* Al<sub>2</sub>Cu<sub>2</sub>NiRhTa<sub>2</sub> (P-4m2): r2SCAN meta-GGA resistivity at 300 K 49.0 μΩ cm
* AlZn (I4<sub>1</sub>/amd): r2SCAN meta-GGA resistivity at 300 K 3.5 μΩ cm
* Cd<sub>3</sub>Sn (Pm-3m): DFT (PBEsol) resistivity at 300 K 13.0 μΩ cm
* TiNbCN (P-3m1), on the lattice of TiMoCN: r2SCAN meta-GGA resistivity at 300 K 46.8 μΩ cm
* SbTaZn<sub>2</sub> (I-4m2): DFT (PBEsol) resistivity at 300 K 30.3 μΩ cm
* Sc3AlO (Pmmm): DFT (PBEsol) resistivity at 300 K 27.0 μΩ cm
* H<sub>4</sub>LaLu (P4/mmm), (1,1) superlattice: DFT (PBEsol) resistivity at 300 K 18.6 μΩ cm
* HfNi2Si2 (I4/mmm), +1% uniaxial strain along [001]: DFT (PBEsol) resistivity at 300 K 12.0 μΩ cm
* GeVW (P-62m): r2SCAN meta-GGA (remark: doubtful) resistivity at 300 K 192.6 μΩ cm
* AlCuY (C2/m), at the lattice parameters of YCuZn: r2SCAN meta-GGA resistivity at 300 K 31.5 μΩ cm
* Al<sub>2</sub>PtSr (R3m): r2SCAN meta-GGA resistivity at 300 K 24.4 μΩ cm
* AlLu<sub>2</sub>Si<sub>2</sub> (Immm), at the lattice parameters of Hf<sub>2</sub>AlSi<sub>2</sub>: DFT (PBEsol) resistivity at 300 K 15.0 μΩ cm